First-principles data

stepped (000-1) surface of 4H-SiC (bilayer step height), all other surface sites capped by H, reaction SiH4(g) → SiH3* + H* (dissociative adsorption) at two neighbouring atoms of a step's edge (bare Si and bare Si), 2.62 nm² cell
functional: r2SCAN+rVV10
remark: this method missed its lab check on barriers; a barrierless path may exist; a spin crossing wasn't calculated; its electronic state is in doubt
reverse barrier: 2.72 eV

dissociative electron attachment to gas-phase SCl yielding Cl⁻ and S
functional: PBE0-D3(BJ)//ωB97X-D3(BJ)
remark: not checked against measurements
thermochemical threshold energy at 0 K: -0.48 eV

a-Ta2O5 (4.7 OH/nm²), reaction OH* + Hacac → acac* + H2O (Hacac = acetylacetone (enol)), 1.27 nm² cell
functional: ωB97M-V//r2SCAN+rVV10
remark: not checked against measurements; one patch of a glass that a learned potential made; the slab has a lower form
reaction energy (from the separated reactants to the adsorbed products): -1.14 eV
reaction energy (from the separated reactants to the separated products): -0.95 eV
desorption energy of the gaseous product: 0.19 eV

gas-phase reaction Si(SiMe3)4 → Si(SiMe3)3 + SiMe3
functional: PBE0-D3(BJ)
Si-Si distance to the leaving ligand in the reactant: 2.345 Å
total Wiberg-Mayer bond order to the leaving ligand: 0.93
relaxed force constant of the bond that breaks: 160 N/m
Bader charge on the leaving ligand in the reactant: 0.04 e
electronic dissociation energy to unrelaxed fragments: 327 kJ/mol

rutile TiO2 supercell (8 formula units) containing 2 interstitial Li plus 2 La substituting for Ti, lowest arrangement found, stress-free, space group Ima2, the ideal rutile cell's axes a ≤ b
functional: PBEsol on r2SCAN+rVV10 geometries
remark: not checked against measurements
mean Born effective charge of Ti along a: 5.04 e
mean Born effective charge of Ti along b: 5.04 e
mean Born effective charge of Ti along c: 4.88 e
mean Born effective charge of La along a: 4.04 e
mean Born effective charge of La along b: 4.04 e
mean Born effective charge of La along c: 5.55 e

the gas-phase dissociative electron attachment e⁻ + SiH3(NSi2H6) → SiH3⁻ + NSi2H6
functional: CCSD(T)//ωB97X-D3(BJ)
remark: not checked against measurements
thermochemical threshold energy at 0 K: 3.32 eV

interstitial H near the interface of SiO2 on Si(110), 0.2 Å into the Si from interface 1, bonded to 1 Si at charge +1, bonded to 1 Si at charge -1
functional: r2SCAN
remark: one site in one model; its depth differs with its charge; the same calculation in HSE06 missed its lab check
effective correlation energy U (charge 0): -0.72 eV

the gas-phase reaction SiCl4(NHMe2) → SiCl4 + HNMe2
functional: PBE0-D3(BJ)
remark: not checked against measurements
bond dissociation enthalpy at 298 K: 20.6 kJ/mol
reaction entropy at 298 K and 1 bar: 165 J/(mol K)

Al substituting for Zn at the 180° domain wall on (10-10) in wurtzite ZnO, the zigzag inversion boundary IDB*, charge +1, one defect per 201 Å² of wall, wall moving held flat
functional: HSE06 on r2SCAN+rVV10 geometries
remark: not checked against measurements
barrier for the same area of wall without the defect: 2.872 eV

gaseous GaH2, name: gallium dihydride
functional: binary-encounter-Bethe (BEB) theory on Hartree-Fock orbitals with an ωB97M-V threshold
remark: not checked against measurements
total electron-impact ionization cross section at 8 eV: 0.00855 Å²
total electron-impact ionization cross section at 10 eV: 0.337 Å²
total electron-impact ionization cross section at 12 eV: 0.684 Å²
total electron-impact ionization cross section at 15 eV: 1.37 Å²
total electron-impact ionization cross section at 20 eV: 2.44 Å²
total electron-impact ionization cross section at 30 eV: 3.62 Å²

threefold-coordinated Si atom with one dangling bond and three C neighbours, near the interface between SiO2 and 4H-SiC(11-20), 0.8 Å into the 4H-SiC from interface 2, total charge 0, reaction: Si-H → H in one of that atom's back bonds
functional: RPBE
remark: one path at one site in one model; an end point may not be fully relaxed; the same calculation in HSE06 missed its lab check
forward barrier: 3.20 eV
reverse barrier: 0.18 eV
reaction energy (final less initial state): 3.02 eV

gas-phase reaction In(MeCp)3 → In(MeCp)2 + MeCp
functional: a collision-limit estimate on ωB97M(2)//PBE0-D3(BJ)
remark: not checked against measurements; a species has a lower, rearranged form
log10 of an upper bound on the high-pressure rate constant in s⁻¹ (200 °C): -2.2
log10 of an upper bound on the high-pressure rate constant in s⁻¹ (300 °C): 2.0
log10 of an upper bound on the high-pressure rate constant in s⁻¹ (400 °C): 4.9

RhSi (Pnma), (011) surface, outer planes as cut: Rh2/Si2/Si2/Rh2 at depths of 0.0/0.7/1.8/2.5 Å, axes: 5.6 × 3.1 × 6.4 Å
functional: rev-vdW-DF2
remark: not checked against measurements
surface energy: 2.47 J/m2

aqueous cleavage of the In-O bond of In(OH)2(H2O)-OSn(OH)3 (a cluster model of an oxide of In, Ga, Zn or Sn, such as IGZO or ITO) by HF, 3 further explicit waters, etchant at 1 mol/L, a path on which the metal first binds the new group
functional: ωB97M-V/C-PCM//B3LYP-D4
remark: this method missed its lab check; the change with temperature is unreliable; the metal has fewer neighbors than in many solids, so may react far more easily than its film; the metal may hold too few waters; ωB97M-V's barriers on metals are below measured ones; forms with a further bridge, which can be much lower, were left out
log10 of the Eyring rate per bond in s⁻¹ (80 °C, 1 mol/L of etchant): 3.9

isolated slab with 5 metal-atom layers built from bulk P21/c Hf0.5Zr0.5O2 in the (-111) orientation, Hf and Zr in alternate planes, with 1 NH3 taken up on each face per 44 Å² cell
functional: one-shot HSE06 on r2SCAN+rVV10 orbitals and geometries
remark: not checked against measurements; sensitive to the arrangement of H; the k-mesh can miss a band edge
electron affinity (from the bulk band edge, mean of both faces): 0.96 eV

Ti2Ni2In (P42/mnm), r2SCAN structure
functional: HSE06 + Boltzmann transport with a constant mean free path
remark: the same calculation in r2SCAN missed its lab check; so anisotropic that a polycrystal's value can lie far from the mean
apparent carrier density from the size of the mean Hall coefficient at 295 K: 1.04 ×10²² cm⁻³
Hall mobility at 295 K per nm of mean free path: 3.68 cm²/(V s)